DFT results

Formula  Theory  Electronic density of states near the Fermi level (within about 0.2 eV) [states/eV per atom]
C15 TaV2  AM05  1.300